| Formula | Space group | Method | Bulk modulus [GPa] |
|---|---|---|---|
| K2TlCl3 | Immm | PBEsol | 20 |